Task: estimate the HSE06 on r2SCAN+rVV10 geometries result for yttrium-doped wurtzite Al$_{0.67}$Sc$_{0.33}$N (8.33% of cation sites) (stress-free, one quasi-random Al28Sc16Y4N48 cell, uniform polarization reversal through the layered hexagonal structure) (remark: not checked against measurements).
Answer: polarisation switching barrier 87.1 meV per formula unit

Task: estimate the PBE0-D3(BJ)//ωB97X-D3(BJ) result for the gas-phase ion-pair process e⁻ + AlCl(OH)$_{2}$ → AlCl(OH)⁺ + OH⁻ + e⁻ (remark: not checked against measurements).
Answer: thermodynamic threshold (T = 0 K) 11.32 eV

Task: estimate the HSE06 on r2SCAN+rVV10 geometries result for an isolated slab with 3 metal-atom layers built from bulk P21/c ZrO$_{2}$ in the (111) orientation (in-plane lattice relaxed, with areas as cut, bare) (remark: not checked against measurements; the k-mesh can miss a band edge).
Answer: E$_{ea}$ relative to the bulk conduction-band edge (mean of both sides) 2.71 eV

Task: estimate the r2SCAN with half a core hole result for an O atom (neighbours In at 2.06 Å (which has 4 O), In at 2.07 Å (5 O), In at 2.17 Å (5 O); 2.08 Å from the defect) at an O vacancy (charge +2; the missing O was bonded to 2 In and 1 Ga; nearest metals In at 2.3 Å, In at 2.4 Å, Ga at 2.6 Å, Zn at 3.4 Å and Ga at 3.5 Å) in amorphous multicomponent oxide with In, Ga and Zn cations in a mole ratio of 3:1:2 (remark: such values missed their lab check; a learned potential made the glass).
Answer: change in oxygen K-edge X-ray absorption onset energy from that of the same atom without the defect -0.68 eV and centre-of-gravity shift of the O K-edge absorption spectrum with respect to the same atom in the defect-free cell -0.05 eV

Task: estimate the LC-ωPBE-D3(BJ)/SMD//B3LYP-D4 with no outer waters and a literature proton hydration energy result for the acid ionization [Hf(OH)$_{4}$(H$_{2}$O)$_{2}$](aq) ⇌ H⁺(aq) + [Hf(OH)$_{5}$(H$_{2}$O)]⁻(aq) (remark: the same calculation in ωB97M-V/SMD missed its lab check; the method's mean absolute error on like measurements is 4.1 log units).
Answer: negative base-10 logarithm of the acid dissociation constant at 25 °C 10.3

Task: estimate the scalar-relativistic r2SCAN result for an isolated pair of neutral Ga and Se atoms (lowest electronic state found, classical scattering by the repulsive part of the potential, by centre-of-mass energy) (remark: not checked against measurements).
Answer: σ$_{m}$ at 100 eV 3.78 Å², σ$_{m}$ at 300 eV 2.38 Å², σ$_{m}$ at 1000 eV 1.35 Å² and σ$_{m}$ at 3000 eV 0.694 Å²

Task: estimate the a collision-limit estimate on PBE0-D3(BJ) result for the gas-phase reaction TeCl(OiPr) → TeCl + OiPr (remark: not checked against measurements; spin-orbit coupling is treated only roughly).
Answer: common logarithm of an upper bound on the high-pressure-limit rate constant in s⁻¹ at 200 °C -5.4, common logarithm of an upper bound on the high-pressure-limit rate constant in s⁻¹ at 300 °C -1.3 and common logarithm of an upper bound on the high-pressure-limit rate constant in s⁻¹ at 400 °C 1.6

Task: estimate the r2SCAN+rVV10 result for the band of the O-H stretch of hydrogen-bonded OH2 bonded to Al (the highest in wavenumber of 6 such; one mode per cell) on AlN(0001), with OH on three in four of the top Al atoms and H2O on the rest (1.0 nm² cell) (remark: the slab has an unscreened polarization field; noisy force constants).
Answer: Cartesian force constant of the bonded pair projected onto the bond axis 37.7 eV/Å²

Task: estimate the scalar-relativistic r2SCAN result for a free pair of neutral silicon and antimony atoms (lowest electronic state found, the interaction energy over the bare nuclei's repulsion) (remark: not checked against measurements).
Answer: ratio of the interatomic potential to the unscreened nuclear Coulomb repulsion at 2.2 Å -0.000577

Q: What does HSE06 on r2SCAN geometries give for an O atom (neighbours Ga at 1.81 Å (which has 3 O), In at 2.09 Å (6 O), In at 2.09 Å (5 O); 2.91 Å from the defect) at an O vacancy (charge +1; the missing O was bonded to 1 In, 1 Ga and 1 Zn; nearest metals Ga at 1.9 Å, In at 2.1 Å, Zn at 2.1 Å, Zn at 3.4 Å and Ga at 3.5 Å) in amorphous multicomponent oxide with In, Ga and Zn cations in a mole ratio of 1:2:1 (remark: not checked against measurements; a learned potential made the glass; this form is never the stable one in HSE06)?
A: The isotropic hyperfine interaction constant of the ¹⁷O nucleus is -28.4 MHz, the ¹⁷O hyperfine coupling A$_{xx}$ (smallest-magnitude principal value) is -21.3 MHz, the intermediate-magnitude ¹⁷O A-tensor principal component is -21.5 MHz and the principal ¹⁷O hyperfine coupling constant of largest magnitude is -42.3 MHz.

Q: What does rev-vdW-DF2 on r2SCAN+rVV10 geometries give for lone Mn atom on a substrate-free pristine 1T-PtSe$_{2}$ single layer (remark: not checked against measurements; may not be converged; assumes that the spin changes freely)?
A: The ΔE‡ for passage through the sheet from the most stable site is 1.26 eV.

Q: What does r²SCAN give for an O atom (bonded to 4 In and 1 Zn; 3.00 Å from the defect) at an O vacancy (charge 0; the missing O was bonded to 2 In and 2 Zn; nearest metals In at 1.7 Å, Zn at 2.1 Å, In at 2.2 Å, Zn at 2.6 Å and Ga at 3.2 Å) in amorphous multicomponent oxide with In, Ga and Zn cations in a mole ratio of 3:1:1 (remark: such values missed their lab check; a learned potential made the glass; the sign means little, as η is near 1)?
A: The nuclear quadrupole coupling constant C_Q of ¹⁷O is 2.13 MHz and the asymmetry parameter η of the electric field gradient tensor is 0.97.

Q: What does ωB97X-D3(BJ) give for gaseous GaH2(SMe)⁺ (doublet, cation of: dihydrido(methanethiolato)gallium)?
A: The Hirshfeld charge on Ga is 0.61 e, the Hirshfeld partial charge of each terminal H ligand at the Ga center is -0.05 e, the Hirshfeld charge on the methanethiolato ligand is 0.49 e, the Hirshfeld spin population ρ$_{spin}$(Ga) is 0.04, the Hirshfeld ρ$_{s}$ per terminal H at the central Ga is 0 and the Hirshfeld spin population on the methanethiolato ligand is 0.96.

Q: What does transition-state theory with Eckart tunneling on ωB97M-V//ωB97X-D3(BJ) give for the gas-phase abstraction Rh(Me-amd)(CO)2 + H → Rh(CH3NC(CH3)NCH2)(CO)2 + H2 (Me-amd: N,N'-dimethylacetamidinate) (remark: not checked against measurements)?
A: The log10 of the high-pressure-limit rate constant (cm³ molecule⁻¹ s⁻¹) at 100 °C is -12.9, the log10 of the high-pressure-limit rate constant (cm³ molecule⁻¹ s⁻¹) at 200 °C is -12.5, the log10 of the high-pressure-limit rate constant (cm³ molecule⁻¹ s⁻¹) at 300 °C is -12.2 and the log10 of the high-pressure-limit rate constant (cm³ molecule⁻¹ s⁻¹) at 400 °C is -11.9.

Q: What does PBEsol ΔSCF on r2SCAN+rVV10 geometries give for a surface Ru atom (bonded to 6 Al and 4 Ru, and to 2 C of the adsorbate; 0.2 Å above the adsorbate-free surface's top heavy atom) beside intact adsorbed Mo(CO)6 on bare RuAl (110) substrate (coverage 1.00 per nm²) (remark: its lab check passed, but had no case like this; its calibration, in a metal, may not carry over; at best metastable, as a reacted form is lower)?
A: The Ru 3d5/2 core-level binding energy relative to E$_{F}$ (calibrated against one experimental peak) is 279.17 eV.

Q: What does r2SCAN+rVV10 give for the reaction [C6H6N]* + Hf(NMe2)4 → NMe2* + [C6H6N]Hf(NMe2)3 (Hf(NMe2)4 = tetrakis(dimethylamido)hafnium) at a full inhibitor layer of aniline (bound by aniline → C6H6N* + ½ H2; 4.5 per nm²) on clean (100) surface of TiN (1.78 nm² cell) (remark: not checked against measurements; from a constrained structure, not a true saddle; its electronic state is in doubt)?
A: The activation energy from the adsorbed state is 4.06 eV.

Task: estimate the PBEsol on HSE06 geometries result for a nearest-neighbor $\mathrm{V_{Al}}$–$\mathrm{N_{O}}$ pair in corundum (Al$_{2}$O$_{3}$) (charge -1, spin 1/2, about C1 symmetry, nucleus: N with 1 O at 1.42 Å and 2 Al at 2.00 to 2.01 Å, part of the defect and with the most spin).
Answer: isotropic part of the nitrogen-14 hyperfine tensor 30.9 MHz, b(¹⁴N) in A∥ = a + 2b 39.8 MHz, quadrupolar coupling constant C$_{Q}$ for nitrogen-14 -6.96 MHz and net spin within the atom's Voronoi cell 0.768 electrons

Task: estimate the PBE0-D3(BJ)//ωB97X-D3(BJ) result for the gas-phase dissociative ionization e⁻ + Si(CH2Ph)(OMe)3 → Si(CH2Ph)(OMe)2 + OCH3⁺ (rearranged) + 2 e⁻ (remark: not checked against measurements).
Answer: thermodynamic threshold (T = 0 K) 12.29 eV

Q: What does HSE06 on r2SCAN geometries give for an O atom (neighbours Zn at 2.03 Å (which has 5 O), In at 2.13 Å (5 O), In at 2.17 Å (5 O), In at 2.19 Å (4 O); 2.76 Å from the defect) at an O vacancy (charge +1; the missing O was bonded to 3 In and 1 Ga; nearest metals In at 1.9 Å, In at 2.3 Å, In at 2.5 Å, Ga at 2.8 Å and In at 3.8 Å) in amorphous multicomponent oxide with In, Ga and Zn cations in a mole ratio of 3:2:1 (remark: a learned potential made the glass; it may ionize in a larger cell; this form is never the stable one in HSE06)?
A: The atomic s spin population ρ$_{s}$ in the PAW sphere is 0.013 electrons and the p-orbital spin population in the atom's PAW sphere is 0.068 electrons.

Task: estimate the r2SCAN+rVV10 result for one Cr atom on free-standing graphene with a four-atom hole (one C and its three neighbours) whose 6 rim atoms each carry one H (where it lands) (remark: this method missed its lab check).
Answer: distance of the atom from the monolayer mid-plane 0.69 Å

Q: What does DD-RSH-CAM give for the point defect $\mathrm{Hf_{Ba}}$ in tetragonal BaTiO$_{3}$ (P4mm, no. 99) (remark: the perfect host is probably unstable at 0 K)?
A: The distance between Hf and its nearest neighbor O in the +2 charge state is 2.01 Å, the Hf off-site displacement, q = +2 is 0.88 Å, the distance between Hf and its nearest neighbor O in the +1 charge state is 2.01 Å and the Hf off-site displacement, q = +1 is 0.87 Å.

Q: What does transition-state theory on r2SCAN-D4//PBE0-D3(BJ) give for the gas-phase reaction Ir(iPr-amd)3 + H2O → Ir(OH)(iPr-amd)2 + HiPr-amd (iPr-amd: N,N'-diisopropylacetamidinato) (remark: not checked against measurements; the saddle lies below the separated products; the barrier from the reactants' complex may be much higher)?
A: The lg(k′/s⁻¹) at 200 °C and 100 Pa coreactant partial pressure, pseudo-first-order is -6.4, the lg(k′/s⁻¹) at 300 °C and 100 Pa coreactant partial pressure, pseudo-first-order is -4.9 and the lg(k′/s⁻¹) at 400 °C and 100 Pa coreactant partial pressure, pseudo-first-order is -3.9.

Task: estimate the PBEsol ΔSCF on r2SCAN+rVV10 geometries result for an O atom (in OH; bonded to H, and to Si of the surface; donating an H bond to O) of reacted H2O2 (split into OH (with H from the slab, on Si) and H2O (with no bond to the surface)) on Si-face 4H-SiC(0001) with 1 ML of H in on-top sites (coverage 1.02 per nm²) (remark: other products may be lower).
Answer: O 1s core-level binding energy (CLBE, from the surface's pre-adsorption vacuum level, aligned to one measured peak) 536.56 eV

Task: estimate the rev-vdW-DF2 result for a fully strained (unrelaxed in-plane) epitaxial Ti layer on Rh(100) (remark: the same calculation in r2SCAN+rVV10 missed its lab check on wetting).
Answer: differential formation energy per atom of monolayer 1, unstrained bulk metal reference (wetting if negative) -0.73 eV, layer 2 addition energy per atom, relative to the equilibrium bulk metal -0.06 eV, layer 3 addition energy per atom, relative to the equilibrium bulk metal 0.04 eV, γ(1 ML/substrate) − γ(bare substrate), with μ$_{metal}$ = E$_{bulk}$ -1.61 J m-2, adsorption energy per atom of the first monolayer, free-atom reference (positive = exothermic) 6.11 eV and energy per film atom to move the first monolayer from on top of the substrate to just below its top layer -1.01 eV